Computed values

## hydroxylated monoclinic HfO2(001), with 7.6 bridging OH per nm², recoil ejection of OH from the surface, 7.952 eV center-of-mass recoil of OH along the outward normal, with its O atom 0.51 Å below the highest atom and 2 O-Hf bonds to the substrate, cell area 1.06 nm², T = 0 K, one trajectory
r²SCAN molecular dynamics results
net spin moment inside the atomic spheres of the OH at 5.79 fs: 0.00 μB
net spin moment inside the atomic spheres of the OH at 12.15 fs: 0.00 μB
net spin moment inside the atomic spheres of the OH at 19.34 fs: 0.00 μB
net spin moment inside the atomic spheres of the OH at 26.09 fs: 0.00 μB
net spin moment inside the atomic spheres of the OH at 35.02 fs: 0.00 μB
net spin moment inside the atomic spheres of the OH at 45.38 fs: 0.30 μB